Simulation summary

Q: What does ωB97X-D3(BJ) give for gaseous In(NCO)3⁻ (doublet, anion of: tris(isocyanato)indium)?
A: The Hirshfeld partial charge on indium is 0.55 e, the Hirshfeld charge on each isocyanato ligand is -0.52 e, the spin population (Hirshfeld) of the indium atom is 0.72 and the Hirshfeld spin population on each isocyanato ligand is 0.09.